{"compound": "threefold-coordinated F adjacent to Y in 2 nm HfO2 on 1.17 nm SiO2", "method": "HSE06 trap levels in a Markov noise model with charge-sheet steps", "log10 of the telegraph noise in µV": 1.91}